{"compound": "indium gallium zinc oxide", "space_group": "P2/m", "system": "indium–oxygen divacancy (VIn–VO), Ga and Zn ordered in rows, charge 0, spin 1/2, on the In site with 6 O at a mean 2.19 Å and the O site with 3 In and 1 Zn at a mean 2.12 Å, about Cs symmetry, nucleus: Ga with 5 O at 1.86 to 2.22 Å, 4.61 Å from the atom with the most spin, mean of 2 alike", "method": "HSE06 hybrid DFT", "remark": "the isotropic part lacks core polarization", "smallest-magnitude principal value of the ⁶⁹Ga hyperfine tensor [MHz]": -2.23, "intermediate-magnitude principal value of the ⁶⁹Ga hyperfine tensor [MHz]": -2.96, "principal value of A(⁶⁹Ga) with the greatest magnitude [MHz]": -3.05}
{"compound": "wurtzite gallium mononitride", "space_group": "P6₃mc", "system": "N vacancy defect (VN), charge 0, spin 1/2, about Cs symmetry, nucleus: Ga with 3 N at 1.95 to 1.96 Å, with the most spin", "method": "HSE06 hybrid DFT", "remark": "the isotropic part lacks core polarization", "smallest-magnitude principal value of the ⁶⁹Ga hyperfine tensor [MHz]": 732, "intermediate-magnitude principal value of the ⁶⁹Ga hyperfine tensor [MHz]": 734, "principal value of A(⁶⁹Ga) with the greatest magnitude [MHz]": 831}
{"compound": "beta-Ga2O3", "space_group": "C2/m", "system": "vacancy of Ga, charge 0, spin 1/2, on the Ga site with 4 O at a mean 1.84 Å, about C1 symmetry, nucleus: Ga with 4 O at 1.80 to 1.99 Å, 2.76 Å from the atom with the most spin", "method": "HSE06 hybrid DFT", "remark": "this charge is never the stable one; the isotropic part lacks core polarization", "smallest-magnitude principal value of the ⁶⁹Ga hyperfine tensor [MHz]": -24.7, "intermediate-magnitude principal value of the ⁶⁹Ga hyperfine tensor [MHz]": -27.5, "principal value of A(⁶⁹Ga) with the greatest magnitude [MHz]": -30.2}
{"compound": "zinc-blende gallium monoarsenide", "system": "Ga vacancy defect (VGa), charge -1, spin 1, about C3v symmetry, nucleus: Ga with 4 As at 2.44 to 2.47 Å, 2.44 Å from the atom with the most spin, mean of 3 alike", "method": "HSE06 hybrid DFT", "remark": "probably depends on the cell's size; the isotropic part lacks core polarization", "smallest-magnitude principal value of the ⁶⁹Ga hyperfine tensor [MHz]": -19.0, "intermediate-magnitude principal value of the ⁶⁹Ga hyperfine tensor [MHz]": -22.4, "principal value of A(⁶⁹Ga) with the greatest magnitude [MHz]": -23.7}
{"compound": "alpha-Al2O3", "space_group": "R-3c", "system": "Ga on Al's site, charge -1, spin 1/2, about C3 symmetry, nucleus: Ga with 6 O at 2.00 to 2.26 Å, part of the defect and with the most spin", "method": "HSE06 hybrid DFT", "remark": "this charge is never the stable one; the isotropic part lacks core polarization", "smallest-magnitude principal value of the ⁶⁹Ga hyperfine tensor [MHz]": 9062, "intermediate-magnitude principal value of the ⁶⁹Ga hyperfine tensor [MHz]": 9062, "principal value of A(⁶⁹Ga) with the greatest magnitude [MHz]": 9075}
{"compound": "zinc-blende GaP", "space_group": "F-43m", "system": "interstitial P, charge 0, spin 1/2, about Cs symmetry, nucleus: Ga with 4 P at 2.24 to 2.40 Å, 2.24 Å from the atom with the most spin", "method": "HSE06 hybrid DFT", "remark": "the isotropic part lacks core polarization", "smallest-magnitude principal value of the ⁶⁹Ga hyperfine tensor [MHz]": -49.0, "intermediate-magnitude principal value of the ⁶⁹Ga hyperfine tensor [MHz]": -49.3, "principal value of A(⁶⁹Ga) with the greatest magnitude [MHz]": -58.7}